HSE06 run on Sc2 Te3 (P-1, triclinic), bismuth-for-tellurium substitution (site 1 of 6), site fraction 1/24 finished: calculated E_LUMO − E_HOMO = 0.000 eV
r2SCAN run on Fe1 Ge1 Sc1 (P4/nmm, tetragonal) finished: a = 3.808 Å, unit-cell parameter c = 6.875 Å
r2SCAN run on Cs2BaI4 (C2/m), (010) surface, 10.2 Å film finished: surface energy γ = 0.20 J/m2
r2SCAN run on Ba1 Fe1 La2 S5 (I4/mcm, tetragonal), neutral iron-site vacancy, 36-atom host supercell finished: mean outward relaxation of the nearest neighbours around the defect = 0.071 Å, largest displacement magnitude among host-lattice atoms = 0.185 Å
r2SCAN run on (11-20) Cd2 Se3 Zn1 surface (P3m1, trigonal), 6.3 Å thick layer finished: conduction band minimum below the vacuum level = 3.90 eV
SevenNet-l3i5 (machine-learned potential) run on Ag3 Au4 Cd2 (C2/m, monoclinic) finished: atomic volume = 18.7 Å³/atom
HSE06 run on karrooite (MgTi2O5) (Cmcm), Pb substituting for Ti, 1 in 12 finished: a = 3.741 Å, unit-cell parameter b = 9.790 Å, unit-cell parameter c = 10.07 Å, ⟨dNN⟩ (dopant site, 6-fold coordination) = 2.133 Å, ΔV/V (per-atom volumes) = 2.220 %
r2SCAN run on (10-10) Ca1 La2 Te3 surface (P-3m1, trigonal), 7.8 Å thick layer finished: near-Fermi-level density of states (DOS, window half-width ≈ 0.2 eV) = 0.998 states/eV per atom
r2SCAN+D3(BJ) run on Nb3Te4 (P63/m), Cu substituting for Nb, 1 in 12 finished: ΔE_sub = 1.47 eV
HSE06 run on Ag2 Ni1 O2 (R-3m, rhombohedral), nitrogen-for-oxygen substitution, 12.5% N doping (remark: doubtful) finished: net spin magnetization integrated over the cell = 2.375 μ_B
HISS+SOC run on Au1 In1, slab model of the (001) surface, ca. 13 Å thick, outermost indium exchanged for silver finished: calculated E_gap = 0.00 eV
rev-vdW-DF2 run on Pt8 Ti1 (I4/mmm, tetragonal) finished: near-Fermi-level density of states (DOS, window half-width ≈ 0.4 eV) = 0.839 states/eV per atom
HSE06 run on (001) Pt2 Ta1 surface (I4/mmm, tetragonal), 8.4 Å thick layer finished: near-Fermi-level density of states (DOS, window half-width ≈ 0.2 eV) = 0.661 states/eV per atom
r2SCAN run on Au1 Pd12 Sn3 (P4/mmm, tetragonal), neutral tin-site vacancy (site 1 of 2), 32-atom host supercell finished: near-Fermi-level density of states (DOS, window half-width ≈ 0.4 eV) = 0.799 states/eV per atom
r2SCAN+SOC run on Ta2W2Mo (R-3m), (11-20) surface, 9.0 Å film finished: surface energy γ = 3.05 J/m2
PBEsol run on (010) Hf1 N5 Nb1 Zr3 surface (Imm2, orthorhombic), 6.8 Å thick layer finished: E_vac − EF = 2.43 eV
rVV10 run on Mo2 S6 Ta1 (Cm, monoclinic), free-standing 2D crystal, 2 monolayers finished: cleavage energy Ecl = 0.52 J/m2
HSE06 run on Eu1 Ge1 Pt1 (P213, cubic) (remark: doubtful: it includes the strain energy of another functional's geometry) finished: formation energy from the elements = -0.98 eV atom⁻¹
HSE06 run on (100) Ir1 Pt8 surface (I4/mmm, tetragonal), 8.3 Å thick layer (remark: doubtful: it includes the strain energy of another functional's geometry) finished: surface energy γ = 2.08 J/m2
r2SCAN run on Hf3NbCN2 (Imm2), neutral Nb vacancy, 35-atom cell, from the pure elements finished: formation energy E_f = 3.48 eV
r2SCAN run on Cd2 O1 S1 (P3m1, trigonal), nitrogen-for-oxygen substitution, 11.1% N doping (remark: doubtful) finished: net spin magnetization integrated over the cell = 0.434 μ_B, largest local spin magnetic moment μ_spin = 0.047 μ_B
HSE06 run on (11-20) Cu1 Ir1 Sr1 Zn1 surface (R3m, rhombohedral), 4.3 Å thick layer finished: E_vac − EF = 3.64 eV
HSE06 run on ZrMo3C2N2 (C2/m), (010) surface, 5.9 Å film finished: near-Fermi-level density of states (DOS, window half-width ≈ 0.2 eV) = 0.425 states/eV per atom
B3LYP run on Tl2Se2O5 (P1), neutral O vacancy (site 2 of 5), 27-atom cell finished: calculated widest DOS gap near the Fermi level EF = 3.587 eV, calculated E_LUMO − E_HOMO = 3.587 eV